Simulation summary

| Compound | Symmetry | Theory | Bulk modulus [GPa] |
|---|---|---|---|
| Ga3AlN3P | P3m1 | PET-MAD-S 1.6 (machine-learned potential) | 143 |
| Sr₂HfTiO₆ | No. 38 | MACE-MPA-0 (machine-learned potential) | 134 |